Computed values

crystal	space group	functional	remark	formation energy referenced to the Immm phases of GaO and AlO [meV/atom]
AlGaO2	Imm2	LDA	doubtful: it includes the strain energy of another functional's geometry	-51.49